## AlIn₅P₆ (space group P4̄m2), +2.4% uniaxial strain along [001]
LAK results
hole mass (harmonic mean over directions): 0.245 m_e

## SnGe2N4 (space group R3m)
PBEsol results
remark: doubtful
hole mass (harmonic mean over directions): 1.155 m_e